Calculated properties

We ran SevenNet-0 (machine-learned potential) on C substituting for N in LiUN2 [I41/amd] (1 in 16) and found that its energy of substitution is 2.59 eV.